Computed values

| Crystal | Symmetry | System | Functional | Result |
|---|---|---|---|---|
| ZrNaRbF6 | Cmcm | - | r2SCAN meta-GGA | formation energy -3.62 eV atom⁻¹ |
| RbIBr2 | Pa-3 | - | r2SCAN+rVV10 | formation energy -1.07 eV atom⁻¹ |
| SnMgLi2 | F-43m | - | the RPA on formation and cohesion (on PBEsol's orbitals) | cohesive energy in the random-phase approximation 2.26 eV atom⁻¹ |
| SrMn2Bi2 | P-3m1 | - | r2SCAN meta-GGA | calculated E_g 0.52 eV |
| NbTiTe2Se2 | P2/m | - | r2SCAN+rVV10 | average volume per atom 24.6 Å3/atom |
| tetragonal perovskite AgCsF3 | - | - | DFT (PBE) | ρ 5.20 g/cm^3; energy relative to competing phases -37 meV atom⁻¹; cohesive energy of the solid 3.21 eV atom⁻¹; N(E_F) 0.22 per eV per atom |
| SiAs2O4 | P42/m | - | HSE06 hybrid DFT | calculated E_g^dir 2.87 eV |
| vanadium dichloride | Fd-3m | - | constrained RPA (on PBEsol's bands without spin) | on-site Coulomb repulsion U in the frontier d bands from constrained RPA 3.2 eV; cRPA Hund's coupling J for the frontier d bands 0.41 eV; frontier d-band interaction-to-bandwidth ratio U/W (cRPA) 2.36; interionic electron-transfer cost normalised to the hopping-induced spread of the orbitals 3.03 |
| CoSeO3·H2O | P-1 | - | r2SCAN+U | ρ 3.23 g/cm^3 |
| double perovskite Ba2NaIO6 | - | - | r2SCAN meta-GGA | formation energy -2.00 eV atom⁻¹ |
| BiYCl6 | P-3 | - | HSE06 hybrid DFT | calculated E_g^dir 4.80 eV |
| tetragonal hafnia | - | - | DFT (PBE) | magnetic moment 0.00 μB/atom |
| Zn2AgSr2P3 | P6_3/mmc | - | r2SCAN meta-GGA | formation energy -0.83 eV atom⁻¹ |
| AlCo2Si2 | Cmcm | - | r2SCAN meta-GGA | average volume per atom 12.1 Å3/atom |
| Ni3TlO6 | C2/m | - | r2SCAN+U | formation energy -0.89 eV atom⁻¹ |
| Sr4Mn2Cr2O11 | I4mm | - | r2SCAN meta-GGA | ρ 5.40 g/cm^3; cohesive energy of the solid 5.38 eV atom⁻¹; N(E_F) 0.17 per eV per atom |
| manganese nickel nitride | P2_1/m | - | r2SCAN+rVV10 | calculated E_g 0.00 eV |
| Be2BrCl3 | P21 | - | HSE06 hybrid DFT | calculated E_g^dir 7.28 eV; ρ 2.10 g/cm^3; energy relative to competing phases 13 meV atom⁻¹ |
| Ni2Co3Th | P6/mmm | - | r2SCAN meta-GGA | formation energy -0.20 eV atom⁻¹ |
| EuKPSe4 | P2_1/m | - | r2SCAN+U, with Eu²⁺ and U = 5 eV | position of the lowest unoccupied 4f level (r2SCAN+U) 10.0 eV; uppermost filled 4f level position calculated with r2SCAN + Hubbard U -0.3 eV |
| PdPb3 | Cmce | no spin | r2SCAN meta-GGA | formation energy -0.18 eV atom⁻¹ |
| SnCuRb3O5 | P2_1/m | - | HSE06 hybrid DFT | calculated E_g^dir 2.38 eV |
| MoVKCl6 | P1 | - | r2SCAN+U+rVV10 | formation energy -1.60 eV atom⁻¹ |
| Ni2RbCsF6 | P4/mmm | - | r2SCAN+U | magnetic moment 0.00 μB/atom |
| Ir8Ca3B6 | Fmmm | - | r2SCAN meta-GGA | magnetic moment 0.00 μB/atom |
| Cd4KP3 | Cmcm | - | r2SCAN meta-GGA | ρ 4.70 g/cm^3; cohesive energy of the solid 2.17 eV atom⁻¹ |
| TmOCl | P4/nmm | - | DFT (PBE) | ρ 6.22 g/cm^3 |
| La2RhI2 | R-3m | - | r2SCAN+D3 | ρ 6.09 g/cm^3; energy relative to competing phases 13 meV atom⁻¹; N(E_F) 0.61 per eV per atom |
| Cs2AgGaF6 | R-3m | - | r2SCAN+rVV10 | formation energy -2.73 eV atom⁻¹ |
| RhNi4H4 | I4/m | - | r2SCAN meta-GGA | formation energy 0.04 eV atom⁻¹ |
| Sn4Rh2GdLa | Amm2 | - | r2SCAN meta-GGA | magnetic moment 0.00 μB/atom |
| sodium barium orthovanadate | Cmcm | - | r2SCAN meta-GGA | ρ 4.09 g/cm^3; energy relative to competing phases 49 meV atom⁻¹; cohesive energy of the solid 5.53 eV atom⁻¹ |